Calculated properties

- rock-salt PbSe: r²SCAN+rVV10 mass density 8.21 g/cm^3, formation energy with respect to competing phases -358 meV atom⁻¹, atomization energy per atom 3.57 eV atom⁻¹ [expt.: density 8.1 g/cm³ (clausthalite, 288 K), cohesive energy 523 kJ/mol (heats of formation)]